Computed values

BiGaSeO6 in P312 by DFT (r2SCAN) -> lowest optical phonon frequency at Γ (imaginary shown as negative) 95.62 cm^-1, relative permittivity εr (electronic contribution, averaged over directions) 5.002, orientationally averaged refractive index in the long-wavelength limit 2.236, extraordinary minus ordinary refractive index 0.042